cubic MgZrRhZn [F-43m], neutral Zr_Zn defect, simulation box of 32 atoms; TASK; density of states N(E) averaged over approximately E_F ± 0.4 eV: 0.555 states/eV per atom
orthorhombic Ca₂MgPt₄Ge₃ [C222], neutral V_Ca defect, vs. pure elements, 30 atoms/cell; MACE-MPA-0 (machine-learned potential) (remark: doubtful); formation enthalpy: 3.00 eV
rhombohedral InGaZnO₄ [R3m], Ir_In defect, 1/7 substitution; DSH (remark: doubtful); calculated largest spacing between adjacent energy levels near the Fermi level: 2.916 eV [observed: undoped InGaZnO4 (phase not stated): band gap = 3.4 eV]
BaIr [R-3m]; HSE06; calculated band gap: 0.00 eV
tetragonal Ca₂Ta₂Ni₁₁Pd [I4/mmm]; r2SCAN; density of states N(E) averaged over approximately E_F ± 0.4 eV: 0.795 states/eV per atom; ΔH_mix relative to CaTaPd₆ (P4/mmm) and CaTaNi₆ (P4/mmm): 42.28 meV per atom
β-Si₃N₄, Ag_Si defect, 1/18 substitution; HSE06 (remark: doubtful: it includes the strain energy of another functional's geometry); substitutional energy: 11.30 eV
orthorhombic Sc₂Pd₅Al [Pbam], Pt_Pd defect (next to 2 Al, 7 Pd and 4 Sc), 1/20 substitution; TM (remark: doubtful: it includes the strain energy of another functional's geometry); substitutional energy: -0.46 eV
YAgHfS4 [Imma], neutral Y vacancy, 28-atom cell; TASK (remark: doubtful: the moment doesn't fit the electron count, so bands are partly filled on this k-mesh); calculated largest spacing between adjacent energy levels near the Fermi level: 1.558 eV; calculated energy gap between occupied and unoccupied states: 0.000 eV